DFT results

DD-PBE0 on HSE06 geometries run on rutile (TiO2), titanium vacancy, charge 0, spin 1, about C1 symmetry, nucleus: Ti with 6 O at 1.75 to 2.41 Å, 3.12 Å from the atom with the most spin (remark: the state is in doubt) finished: isotropic HFCC of titanium-47 = -0.36 MHz, anisotropic HFCC b(⁴⁷Ti) in A∥ = A_iso + 2b = -0.69 MHz, e²qQ/h of ⁴⁷Ti = 45.2 MHz, spin density integrated over the atom's Voronoi cell = 0.008 electrons